## Ac$_2$GeI$_2$ (space group R$\bar{3}$m)
r²SCAN+rVV10 results
theoretical layer band gap: 0.70 eV
theoretical layer band gap with spin-orbit coupling: 0.62 eV

## LiRuCl2F4 (space group P-421m)
hybrid DFT (HSE06) results
theoretical layer band gap: 2.26 eV

## C$_{10}$H$_{14}$MnO$_9$ (space group P$\bar{1}$)
r²SCAN+rVV10 results
theoretical layer band gap: 2.92 eV
theoretical layer least direct gap: 2.92 eV

## LiH$_2$PO$_2$ (lithium phosphinate) (space group C2/m)
hybrid DFT (HSE06) results
theoretical layer band gap: 6.68 eV

## GeAs$_2$Te$_4$ (space group R$\bar{3}$m)
hybrid DFT (HSE06) results
theoretical layer band gap: 0.78 eV

## In$_2$ZrF$_6$ (indium zirconium fluoride) (space group P$\bar{3}$m1)
hybrid DFT (HSE06) results
theoretical layer band gap: 4.76 eV

## CdMn2Br6 (space group P-31m)
hybrid DFT (HSE06) results
theoretical layer band gap: 4.26 eV

## MgTiI4 (space group P2/m)
hybrid DFT (HSE06) results
theoretical layer band gap: 2.60 eV

## C$_{10}$H$_8$N$_4$O$_{14}$SYb$_2$ (space group C2/c)
hybrid DFT (HSE06) results
theoretical layer band gap: 3.88 eV

## IrSBr (space group Pmmn)
hybrid DFT (HSE06) results
theoretical layer band gap: 1.33 eV

## C$_{12}$H$_{12}$CdCl$_2$N$_2$O$_2$ (space group P$\bar{1}$)
r²SCAN+rVV10 results
theoretical layer band gap: 3.10 eV
theoretical layer least direct gap: 3.21 eV

## WS$_2$ (tungsten(IV) sulfide) (space group R3m)
hybrid DFT (HSE06) results
theoretical layer band gap: 2.32 eV

## CoC$_4$N$_2$H$_4$Cl$_2$ (space group Cmmm)
hybrid DFT (HSE06) results
theoretical layer band gap: 2.76 eV

## HfS$_2$Cl$_2$ (space group C2/m)
r²SCAN+rVV10 results
theoretical layer band gap: 2.20 eV
theoretical layer least direct gap: 2.24 eV
theoretical layer band gap with spin-orbit coupling: 2.19 eV

## MgAu2F8 (space group C2/m)
hybrid DFT (HSE06) results
theoretical layer band gap: 4.16 eV

## IrBr$_3$ (iridium tribromide) (space group C2/m)
hybrid DFT (HSE06) results
theoretical layer band gap: 3.15 eV

## C$_{14}$H$_{14}$N$_8$NiO$_2$ (space group P2$_1$/c)
hybrid DFT (HSE06) results
theoretical layer band gap: 3.03 eV

## MgIrCl$_6$ (magnesium iridium chloride) (space group C2)
hybrid DFT (HSE06) results
theoretical layer band gap: 1.30 eV

## Sc$_2$GeI$_2$ (space group R$\bar{3}$m)
r²SCAN+rVV10 results
theoretical layer band gap: 0.21 eV
theoretical layer least direct gap: 0.88 eV
theoretical layer band gap with spin-orbit coupling: 0.07 eV

## CeYC2Cl2 (space group Cm)
r²SCAN+rVV10 results
theoretical layer band gap: 0.00 eV

## Sr$_6$RhN (strontium rhodium nitride) (space group C2/m)
r²SCAN+rVV10 results
theoretical layer band gap: 0.00 eV

## C$_{10}$H$_{18}$CaCl$_2$N$_2$O$_4$ (space group P2$_1$/c)
hybrid DFT (HSE06) results
theoretical layer band gap: 6.04 eV

## MoCl$_3$ (molybdenum(III) chloride) (space group C2/m)
r²SCAN+U+rVV10 results
theoretical layer band gap: 3.94 eV
theoretical layer least direct gap: 3.96 eV

## InTe (indium(II) telluride) (space group P6$_3$/mmc)
hybrid DFT (HSE06) results
theoretical layer band gap: 2.34 eV